Computed values

crystal  symmetry  system  method  remark  result
scission of the B–O bond in the borosilicate glass model cluster B(OH)<sub>2</sub>-OSi(OH)<sub>3</sub> by aqueous OH⁻  -  no additional explicit waters, 1 M etchant, associative pathway  r²SCAN-D4/SMD//B3LYP-D4  this method missed its lab check; the change with temperature is unreliable; with so few waters the barrier may be far off  log10 of the Eyring rate constant per bond (s⁻¹) at 80 °C and 1 M etchant 4.9
fluorinated Al<sub>2</sub>O<sub>3</sub>(1-102) (α phase) with 8.2 terminal and 8.2 bridging F atoms/nm²  -  recoil ejection of AlF3 from the surface, one trajectory at a recoil energy of 9.952 eV, collective outward-normal kick to AlF<sub>3</sub> including bridging ligands, 3 Al-O and 4 F-Al surface bonds, Al 1.57 Å below the highest atom, 1.22 nm² cell, 0 K  r²SCAN molecular dynamics  may be off, as the trajectory didn't conserve energy well  magnetic moment summed over the atomic spheres of the AlF<sub>3</sub> at 159.21 fs 0.00 μ_B; magnetic moment summed over the atomic spheres of the AlF<sub>3</sub> at 201.02 fs 0.00 μ_B; magnetic moment summed over the atomic spheres of the AlF<sub>3</sub> at 248.85 fs 0.00 μ_B
gaseous GeF4(PH3)  -  name: tetrafluoro(phosphine)germanium  G0W0@ωB97X-D3(BJ)//ωB97X-D3(BJ)  -  binding energy of occupied level 1, counted from the highest, with levels of like energy grouped 11.8 eV; binding energy of occupied level 2, counted from the highest, with levels of like energy grouped 14.5 eV; binding energy of occupied level 3, counted from the highest, with levels of like energy grouped 15.1 eV; binding energy of occupied level 4, counted from the highest, with levels of like energy grouped 15.3 eV; binding energy of occupied level 5, counted from the highest, with levels of like energy grouped 15.5 eV; binding energy of occupied level 6, counted from the highest, with levels of like energy grouped 16.0 eV
amorphous InGaZnO_x (In/Ga/Zn molar ratio 2/1/2)  -  O atom (bonded to 2 In and 1 Zn; 3.44 Å from the defect) at interstitial H (charge +1; as a hydroxyl; nearest metals Zn at 2.5 Å, In at 2.6 Å, In at 2.7 Å, Zn at 2.9 Å and In at 3.1 Å)  LAK on r²SCAN geometries  such values missed their lab check; a learned potential made the glass  C_Q (e²qQ/h) of ¹⁷O -3.33 MHz
3C-SiC  F-43m  B on C's site next to B on C's site, 3C polytype, charge +1, spin 1/2, about Cs symmetry, nucleus: C with 4 Si at 1.89 to 1.90 Å, 2.97 Å from the atom with the most spin  r²SCAN on HSE06 geometries  probably depends on the cell's size; in a test radical the isotropic part was over 25% off the all-electron value  isotropic HFCC for ¹³C 24.7 MHz; ¹³C anisotropic hyperfine parameter b (A∥ = a + 2b) 10.2 MHz
the gas-phase ligand exchange PtH3F3 + BH3 → PtH4F2 + BH2F  -  -  CCSD(T)//ωB97X-D3(BJ)  not checked against measurements; a species has a lower, rearranged form; strong spin-orbit coupling is left out; a species is a high-lying triplet, not what would really form  enthalpy of reaction at 298 K -262.3 kJ mol⁻¹
In-Ga-O in the amorphous phase (In:Ga at. ratio 1:5)  -  Ga atom (with a share of the trapped electrons; neighbours O at 1.89, 1.89 and 1.92 Å; nearest metal Ga at 2.45 Å; 2.78 Å from the defect) at interstitial H (charge -1; as a hydroxyl; nearest metals Ga at 2.3 Å, Ga at 2.8 Å, Ga at 2.8 Å, Ga at 2.8 Å and Ga at 3.2 Å)  LAK on r²SCAN geometries  such values missed their lab check; a learned potential made the glass; the structure isn't a minimum in HSE06; metals trap two of the electrons, and in HSE06 such forms are almost never as stable as charge +1  C_Q (e²qQ/h) of ⁷¹Ga -26.2 MHz; quadrupolar asymmetry parameter η<sub>Q</sub> 0.27
Ga-Zn-O in the amorphous phase (Ga:Zn at. ratio 1:5)  -  O atom (bonded to 4 Zn; 3.16 Å from the defect) at an O vacancy (charge 0; the missing O was bonded to 1 Ga and 3 Zn; nearest metals Zn at 1.5 Å, Zn at 1.6 Å, Zn at 1.6 Å, Ga at 2.6 Å and Zn at 3.2 Å)  HSE06 on r²SCAN geometries  such values missed their lab check; a learned potential made the glass  C_Q (e²qQ/h) of ¹⁷O -2.13 MHz
In-Zn-O in the amorphous phase (In:Zn at. ratio 5:1)  -  O atom (bonded to 4 In; 3.46 Å from the defect) at an O vacancy (charge +2; the missing O was bonded to 3 In; nearest metals In at 2.3 Å, In at 2.5 Å, In at 2.8 Å, In at 3.2 Å and In at 3.2 Å)  DFT-r2SCAN  not checked against measurements; a learned potential made the glass; without the cell's charged background, about 0.2 eV higher per unit of positive charge; with the core hole its sign may differ  initial-state oxygen 1s core-electron binding energy minus its mean value in the film without defects 0.26 eV; initial-state O 1s core-level binding energy shift relative to the same atom in the defect-free structure 0.07 eV
reaction Ni(dmap)2* → Ni(CH3N(CH3)CHCH(CH3)O)(dmap)* + H* on Ni/Si-terminated NiSi(111)  -  dmap: 1-dimethylamino-2-propoxide  harmonic transition-state theory on rev-vdW-DF2  this method missed its lab check on barriers; the barrier may be far too high, as the path may not begin at the reactant's lowest pose  log10 of the forward rate constant in s⁻¹ at 200 °C -8.8; log10 of the forward rate constant in s⁻¹ at 300 °C -5.1; log10 of the forward rate constant in s⁻¹ at 400 °C -2.5; log10 of the backward rate constant in site⁻¹ s⁻¹ at 300 °C and unit coverages -2.5; log10 of the fraction of gas-phase collisions with the surface that lead to reaction at 300 °C 0.0
HCOOH(ad) → HCOO(ad) + H(ad) on EtCp/Rh(111) (EtCp precoverage 1.9 × 10¹⁴ cm⁻²)  -  lateral cell area: 1.57 nm²  RPBE//rev-vdW-DF2  the reactant is unbound in this method, so this means little  activation energy (E<sub>a</sub>) relative to the adsorbed reactant state 0.21 eV
parallel bilayer of GaSe-type AlSe on SnS2 midway between AbC AbbA and AbC BccB stacking  -  stacking sequence read from the bottom up, capital letters denote anions, lattice-matched by strain  optB86b-vdW  not checked against measurements; sensitive to the choice of valence shells  energy relative to AbC AbbA stacking 17.39 meV per unit cell; interlayer distance between facing atomic planes 3.218 angstrom
a bilayer of GaSe-type Ga2SSe (Se-Ga-Ga-S from the bottom) on PtSe2 in AbC BccB stacking  -  sites lettered from the bottom, anions in capitals, strained to a common lattice  r²SCAN+rVV10  not checked against measurements  VB maximum position w.r.t. the vacuum above the slab (at 0.21 of the Γ→K segment) -5.884 eV; layer-projected weight of the valence band maximum (VBM) on layer 1 from the bottom 60 %; layer-projected weight of the valence band maximum (VBM) on layer 2 from the bottom 40 %; conduction band minimum at 0.75 of the way along Γ–K relative to the top vacuum level -4.467 eV; contribution of layer 1 from the bottom to the conduction band minimum 99 %; contribution of layer 2 from the bottom to the conduction band minimum 1 %
monoclinic hafnium dioxide  -  carbon-tantalum pair (C<sub>O</sub>–Ta<sub>Hf</sub>), charge +2, spin 1/2, on the O site with 3 Hf at a mean 2.08 Å, about C1 symmetry, nucleus: O with 1 Ta at 2.01 Å and 2 Hf at 2.11 to 2.20 Å, 2.6 Å from the atom with the most spin  r²SCAN on HSE06 geometries  in a test radical the isotropic part was over 25% off the all-electron value  isotropic hyperfine interaction with the oxygen-17 nucleus -17.2 MHz; anisotropic ¹⁷O hyperfine coupling constant b (A∥ = a + 2b) -9.05 MHz
tin-doped ZrO<sub>2</sub> in the polar Pca2_1 phase, Sn on 6.25% of cation sites  -  ε = 0% (biaxial), (001) film, Zr<sub>30</sub>Sn<sub>2</sub>O<sub>64</sub> SQS supercell, uniform P reversal along the tetragonal-mediated path  DFT (LDA)  not checked against measurements  energy barrier for polarization reversal 38.3 meV per formula unit; ΔE between final and initial polarization states, E<sub>final</sub> − E<sub>initial</sub>, with dopants kept on their original sites 0.8 meV per formula unit; spontaneous polarisation along c, taken as half the switched charge 54.9 μC cm⁻²
Si(OEt)4 adsorbed on Si0.5Ge0.5(100), with OH on each dimer's Si and H on its Ge, on alternate sides of the row  -  associative (non-dissociative) adsorption at 0.82 nm⁻²  r²SCAN+rVV10  not checked against measurements; one random arrangement of the alloy  E<sub>slab</sub>+ads − E<sub>slab</sub> − E<sub>ads</sub>,free -1.04 eV